[SevenNet-l3i5 (machine-learned potential)] V2MoCo9 (P-3m1): atomic volume = 11.1 Å^3/atom
[HSE06 hybrid DFT] AuB (I4/mmm, #139) (remark: without LO-TO splitting): highest Γ-point phonon frequency = 926 cm^-1